First-principles data

tetragonal Pd1 V1(001) surface in P4/nmm, #129, 5.9 Å thick / DFT (LDA) (remark: doubtful: it includes the strain energy of another functional's geometry) / surface energy γ: 2.20 J m-2
rhombohedral P1 Sc1 Se1 Zr1(11-20) surface in R3m, #160, 5.5 Å thick / DFT-r2SCAN / surface energy γ: 1.34 J m-2
orthorhombic B1 Pd2(110) surface in Pnnm, #58, 6.9 Å thick / vdW-DF (remark: doubtful: it includes the strain energy of another functional's geometry) / surface energy γ: 1.26 J m-2
hexagonal Cu1 K1 Te1(11-20) surface in P63/mmc, #194, 11.0 Å thick / mBEEF (remark: doubtful: it includes the strain energy of another functional's geometry) / surface energy γ: 0.33 J m-2